Simulation summary

We ran PBEsol on HSE06 geometries on the Sn<sub>Si</sub>-H<sub>i</sub> complex in quartz (silicon(IV) oxide) [P3<sub>2</sub>21] (charge 0, spin 1/2, about C1 symmetry, nucleus: O with 1 Si at 1.59 Å and 1 Sn at 1.94 Å, 1.94 Å from the atom with the most spin) and found that its isotropic ¹⁷O hyperfine coupling a is -89.4 MHz, its axial ¹⁷O hyperfine coupling b (A∥ = a + 2b) is -18.6 MHz, its quadrupole coupling eQVzz/h of ¹⁷O is -5.03 MHz and its net spin on the atom (in its Voronoi cell) is 0.119 electrons.
When Si–O bond cleavage in Si(OH)<sub>3</sub>-OSiH<sub>3</sub> (a cluster model of SiO<sub>2</sub>) by H<sub>2</sub>PO<sub>4</sub>⁻ in aqueous solution (3 additional explicit water molecules, 1 M etchant, associative mechanism) is calculated with LC-ωPBE-D3(BJ)/SMD//B3LYP-D4 (remark: this method missed its lab check; the change with temperature is unreliable), the log10 of the Eyring rate per bond in s⁻¹ (80 °C, 1 mol/L of etchant) is 1.8 and the log10 of the Eyring rate per bond in s⁻¹ (160 °C, 1 mol/L of etchant) is 2.1.
When an isolated Li⁰–Sb⁰ atom pair (lowest-energy electronic solution found, interaction potential in units of the bare nucleus–nucleus Coulomb energy) is calculated with scalar-relativistic r2SCAN (remark: not checked against measurements), the screening function (0.35 Å apart) is 0.142, the screening function (0.4 Å apart) is 0.116, the screening function (0.45 Å apart) is 0.0962, the screening function (0.5 Å apart) is 0.0812, the screening function (0.6 Å apart) is 0.0592 and the screening function (0.7 Å apart) is 0.0426.
We ran PBEsol ΔSCF on r2SCAN+rVV10 geometries on a C atom (bonded to H, 2 C and Ru, and to W of the surface; one of 2 alike) of intact adsorbed Ru(EtCp)2 on bare W(110) (coverage 0.88 per nm²) (remark: not checked against measurements; partly dissociated, with a bond stretched by over 18%) and found that its core-level C 1s binding-energy shift (relative to C bonded to H, 2 C and Ru in gaseous Ru(EtCp)2, 1.43, 1.43 and 2.18 Å from its heavy neighbours, after adding the adsorbate-free surface's work function) is -0.47 eV.
When the reaction 2 N(surface) + 3/2 O2(g) → 3 O(surface) + N2(g) on initially adsorbate-free (10-10) face of β-Si<sub>3</sub>N<sub>4</sub> following replacement of nitrogen by oxygen (2 N out and 3 O in per event, 6.0 events/nm²) (surface area of 1.32 nm² per cell) is calculated with RPBE//r2SCAN+rVV10 (remark: not checked against measurements; the slab may be too thin), the mean reaction energy (from zero up to this coverage) is -10.20 eV.
When the elementary step CH<sub>3</sub>NH* → CH<sub>2</sub>NH* + H* on the Ni-terminated (100) surface of δ-Ni<sub>2</sub>Si (axes b < a < c) is calculated with RPBE//rev-vdW-DF2 (remark: not checked against measurements), the reaction energy (each species adsorbed separately) is 0.62 eV.
We ran ωB97X-D3(BJ) on the gas-phase ligand exchange MoBr4 + SiH2Cl2 → MoBr3Cl + SiH2BrCl and found that its Mo-Br distance (reacting bond in the first reactant) is 2.36 Å, its Mo-Br Mayer bond order (reacting bond in the first reactant) is 1.17, its Hirshfeld charge on the Mo in the first reactant is 0.49 e, its Si-Cl distance (reacting bond in the second reactant) is 2.04 Å, its Si-Cl Mayer bond order (reacting bond in the second reactant) is 1.18 and its Hirshfeld charge on the Si in the second reactant is 0.35 e.
When interstitial Cu in 2H-MoSe2 [P63/mmc] is calculated with r2SCAN+rVV10 with HSE06 band edges + a hydrogenic model with r2SCAN's band mass (remark: a lower state may be missing; less sure for a partly filled d or f shell), the transition level above valence band (+1/0) is 1.34 eV and the transition level below conduction band (+1/0) is 0.05 eV.
We ran r2SCAN+rVV10 on the reaction H2 → H* + H* on clean (110) facet of Cu (A = 1.08 nm² per cell) (remark: not checked against measurements) and found that its reaction energy (from the separated reactants to the adsorbed products) is -0.62 eV.
When the gas-phase dissociation Zn(OMe)2 → Zn(OMe) + OCH3 is calculated with CCSD(T)//ωB97X-D3(BJ) (remark: not checked against measurements), the bond dissociation energy at 0 K is 3.71 eV.
We ran transition-state theory on r2SCAN+rVV10 on the reaction P-O + H2 → P-H + H-O of one molecule with one P-O bond in P-doped amorphous SiO2 (PSG) with eight Si atoms for every P atom (simulation cell Si<sub>32</sub>P<sub>4</sub>O<sub>74</sub>) (at a representative 1.57 Å P–O bond, attacked P coordinated by 4 O, leaving O by 1 P and 1 Si, P–O–Si angle 153°) (remark: not checked against measurements; the glass is a bond-switching model; the highest of 2 saddles; the H passes by way of another atom; a higher saddle may lie on the way; no tunnelling or back reaction) and found that its log10 of the prefactor in s⁻¹ (including the zero-point term, 900 °C) is 10.3.
When a 4-layer stack of BN in Ab Ca Ab Bc stacking (atomic planes listed from the bottom, A/B/C for anions and a/b/c for cations) is calculated with DFT (LDA) (remark: not checked against measurements; the LDA lacks long-range dispersion), the interlayer binding energy (per interface) is 10.30 meV/Å².
We ran DFT-r2SCAN on Sb_Ga at the ESF on the (0001) plane in gallium mononitride [P6<sub>3</sub>mc] (in the q = 0 charge state) and found that its Bader charge of Sb (on the site nearest the fault plane) is 1.60 e, its distance from Sb to its nearest atom (on the site nearest the fault plane) is 2.139 Å, its Bader charge of Sb (far from the fault) is 1.59 e, its distance from Sb to its nearest atom (far from the fault) is 2.132 Å and its relaxation volume (far from the fault) is 11.7 Å³.
We ran ωB97M(2)//PBE0-D3(BJ) on the gas-phase reaction SiH2(C2H4) → SiH2 + C2H4 (remark: not checked against measurements) and found that its bond dissociation enthalpy at 298 K is 192.5 kJ/mol.
We ran HSE06 on r2SCAN geometries on an O atom (bonded to 2 In and 2 Ga; 2.76 Å from the defect) at an O vacancy holding one H (charge +1; as H on metal; the missing O was bonded to 1 In and 2 Ga; nearest metals Ga at 1.8 Å, In at 2.0 Å, Ga at 2.7 Å, Ga at 3.0 Å and In at 3.2 Å) in In-Ga-O in the amorphous phase (In:Ga at. ratio 1:1) (remark: such values missed their lab check; a learned potential made the glass) and found that its quadrupole coupling C_Q of ¹⁷O is -2.96 MHz.
When gaseous W(OH) (name: hydroxotungsten) is calculated with ωB97M-V//ωB97X-D3(BJ) (remark: a ground state's spin is unsure), the electronic energy of the sextet relative to the quartet is 0.09 eV.
We ran harmonic transition-state theory on r2SCAN+rVV10//rev-vdW-DF2 on the reaction H2O* + O* → 2 OH* on Ru/Si-terminated CsCl-type RuSi(110) (remark: the same calculation in rev-vdW-DF2 missed its lab check on barriers) and found that its log10 of the forward rate constant in s⁻¹ (200 °C, per site at unit coverages) is 8.1, its log10 of the forward rate constant in s⁻¹ (300 °C, per site at unit coverages) is 8.6, its log10 of the forward rate constant in s⁻¹ (400 °C, per site at unit coverages) is 9.0 and its log10 of the backward rate constant in s⁻¹ (300 °C, per site at unit coverages) is 8.9.
When S substituting for Si at the metastable form of the coincidence interface of C54 TiSi2(001) with N-terminated TiN(111) (one solute atom per 1.38 nm², matched at 7:19 surface cells, rotated by 4.2°, TiN strained by -3.1% and -3.6%, with a the shortest axis and c the longest) is calculated with DFT-r2SCAN (remark: this method missed its lab check; an idealized interface, with no sites tried inside the TiN; the clean interface may be only metastable; the host has moments that may be an artifact; the conductor would break within itself first; the fracture surfaces are metastable), the Rice-Wang change in the work of separation per solute atom (negative if embrittling) (solute on the TiSi2 fracture surface) is -2.24 eV and the change in the work of separation per area (solute on the TiSi2 fracture surface) is -0.26 J/m².
When the gas-phase ion-pair dissociation e⁻ + SiHCl<sub>3</sub> → SiHCl<sub>2</sub>⁺ + Cl⁻ + e⁻ is calculated with B2GP-PLYP-D3(BJ)//ωB97X-D3(BJ) (remark: not checked against measurements), the thermochemical threshold energy at 0 K is 8.91 eV.
When a free-standing 0.58 nm diameter [111] nanowire of Pt [Fm-3m] (12 atoms per repeat) is calculated with DFT-PBEsol (remark: not checked against measurements), the excess energy over the bulk crystal (0 K) is 1.650 eV/atom and the excess energy per nominal surface area (0 K) is 2.56 J/m².
When Mo(N(CH3)2)N adsorbed on Mo/N-terminated β-Mo2N(001) is calculated with rev-vdW-DF2, the shortest bond from adsorbate Mo to surface Mo is 2.64 Å, the shortest bond from adsorbate N to surface Mo is 1.97 Å, the longest Mo-N bond length within the adsorbate is 2.18 Å and the C-N bond length within the adsorbate is 1.47 Å.
We ran r2SCAN-D4//ωB97X-D3(BJ) on gaseous Ir(C5Me5)⁻ (quartet, anion of: (pentamethylcyclopentadienyl)iridium) and found that its electronic energy of the doublet relative to the quartet is 0.47 eV.
When the gas-phase reaction Ge(hfac)2 → Ge(hfac) + hfac (hfac: hexafluoroacetylacetonato) is calculated with r2SCAN-D4//PBE0-D3(BJ) (remark: not checked against measurements), the bond dissociation enthalpy at 298 K is 311.3 kJ/mol.
We ran DFT-PBEsol on Si-substituted Hf<sub>0.5</sub>Zr<sub>0.5</sub>O<sub>2</sub> with the tetragonal P42/nmc structure and an Si cation fraction of 6.25% (lattice-matched to the polar phase's (111) plane under -1% biaxial strain, own minimum-energy orientation, cation disorder from a single Hf<sub>15</sub>Zr<sub>15</sub>Si<sub>2</sub>O<sub>64</sub> SQS) (remark: not checked against measurements; the tetragonal cell is distorted, and is tetragonal only on average) and found that its shortest edge of the pseudocubic cell is 5.053 Å, its middle edge of the pseudocubic cell is 5.076 Å and its longest edge of the pseudocubic cell is 5.205 Å.